r2SCAN predicts that Ba2NiN2 in I4/mmm has an energy above hull of 0.0 meV/atom, a cohesive energy of 4.29 eV/atom and a density of 5.60 g/cm³.
r²SCAN+U gives Ra3Fe2O6 in I4/mmm a hole mass (in the ab plane) of 1.1 m_e.
r2SCAN predicts that Ca8PtZn2 in Cm has a calculated band gap with spin-orbit coupling of 0.00 eV.
r2SCAN predicts that Ti2RuIn in P4/mmm has a field gradient Vzz (Ti) of 0.90 ×10²¹ V/m², a field gradient's asymmetry (Ti) of 0.00, a quadrupole coupling size (Ti) of 5.38 MHz, a highest NQR line (Ti) of 1.15 MHz, a field gradient Vzz (Ru) of 6.55 ×10²¹ V/m² and a field gradient's asymmetry (Ru) of 0.00.
HSE06 predicts that Na6MnTe4 in P63mc has a calculated least direct gap of 2.60 eV and a calculated band gap with spin-orbit coupling of 2.50 eV.
r2SCAN predicts that Pd14PtTe in Amm2 has an electrons per atom (filled shells, Pd 4d) of 9.3, a band centre from the Fermi level (filled shells, Pd 4d) of -2.51 eV, an electrons per atom (filled shells, Pt 5d) of 9.0, a band centre from the Fermi level (filled shells, Pt 5d) of -3.07 eV, an electrons per atom (filled shells, Te 5s) of 1.7 and a band centre from the Fermi level (filled shells, Te 5s) of -12.63 eV.
r2SCAN gives Sc4Se2S in Cmmm an elastic constant (C11) of 120 GPa, an elastic constant (C12) of 37.7 GPa, an elastic constant (C13) of 67.6 GPa, an elastic constant (C22) of 175 GPa, an elastic constant (C23) of 27.8 GPa and an elastic constant (C33) of 138 GPa.
r²SCAN+rVV10 predicts that Fr2KPuBr6 in Fm-3m has an energy above hull of 12 meV/atom, a density of 4.88 g/cm³ and a formation energy with spin-orbit coupling of -1.979 eV/atom.
r²SCAN+rVV10 gives Cs3AuPo in P63/m a wavelength (dip in reflectance) of 670 nm and a reflectance (dip in reflectance) of 11 %.
r²SCAN+rVV10 predicts that Rb4PdSbCl12 in P4/mmm has a nearest neighbours (Pd–Cl) of 2.33 Å, a nearest neighbours (Sb–Cl) of 2.49 Å and a nearest neighbours (Rb–Cl) of 3.44 Å.
r²SCAN+rVV10 predicts that Rb2UTaS6 in R-3m has an electrons per atom (filled shells, Rb 4p) of 6.0, a band centre from the valence band top (filled shells, Rb 4p) of -10.36 eV, an electrons per atom (filled shells, U 6d) of 2.8, an electrons per atom (filled shells, U 5f) of 2.9, a band centre from the valence band top (filled shells, U 5f) of -1.17 eV and an electrons per atom (filled shells, Ta 5d) of 3.5.
r²SCAN+SOC gives KCaPO4 in Pnma a valence spin splitting of 0.00 meV, a valence spin splitting coefficient α of 0.00 eV Å, a conduction spin splitting of 0.00 meV and a conduction spin splitting coefficient α of 0.00 eV Å.
r2SCAN predicts that Cr3Si-type V3Pt has a nearest neighbours (V–V) of 2.40 Å and a nearest neighbours (V–Pt) of 2.68 Å.
r2SCAN gives NbWAl6 in P4/mmm a volume of 15.3 Å³/atom.
r2SCAN predicts that RbNdW2O8 in C2/c has an elastic constant (C11) of 133 GPa, an elastic constant (C12) of 66.0 GPa, an elastic constant (C13) of 63.7 GPa, an elastic constant (C22) of 167 GPa, an elastic constant (C23) of 85.4 GPa and an elastic constant (C33) of 153 GPa.
r2SCAN predicts that Y6Cu2Au in Immm has a mean Bader basin volume (Y) of 21.8 Å³, a mean Bader basin volume (Cu) of 27.7 Å³ and a mean Bader basin volume (Au) of 42.5 Å³.
r²SCAN+U shifted to the HSE06 gap gives K2MnFeCl6 in I4/m a refractive index at long wavelengths of 1.75, an electronic permittivity of 3.06, a refractive index at 589 nm of 1.78, a birefringence at long wavelengths of 0.018, a birefringence at 589 nm of 0.022 and a Abbe number of 34.
r2SCAN gives TaNbWMo3 in P21/m a volume of 16.4 Å³/atom.
r2SCAN predicts that CaMnRhSi2 in I-4m2 has an energy of formation of -0.74 eV/atom.
r2SCAN predicts that YSe2 in P4/nmm has a mean Bader charge (Y) of 1.95 e and a mean Bader charge (Se) of -0.98 e.
r2SCAN gives Ti2NiAu in P4mm an elastic constant (C11) of 209 GPa, an elastic constant (C12) of 127 GPa, an elastic constant (C13) of 133 GPa, an elastic constant (C33) of 213 GPa, an elastic constant (C44) of 89.8 GPa and an elastic constant (C66) of 83.7 GPa.
r2SCAN predicts that Mg3Ir in P63/mmc has an interband ε2 (0.5 eV) of 50, an interband ε2 (0.75 eV) of 45, an interband ε2 (1 eV) of 30, an interband ε2 (1.25 eV) of 29, an interband ε2 (1.5 eV) of 20 and an interband ε2 (2 eV) of 17.
r²SCAN+rVV10 predicts that Y4PdTeSe2 in P2/m has an absorption of a small sphere in water (400 to 700 nm) of 21 μm²/μm³ and an absorption of a small sphere in water (700 to 1350 nm) of 13 μm²/μm³.
r²SCAN+rVV10 predicts that vacancy-ordered double perovskite K2TiCl6 has a shear modulus of 10.7 GPa, a Young's modulus of 27.4 GPa, a Poisson ratio of 0.28, a density of 2.48 g/cm³, a hydrostatic bulk modulus of 20.8 GPa and a universal anisotropy index of 0.67. As measured, it has a density of 2.4 g/cm³ (298 K).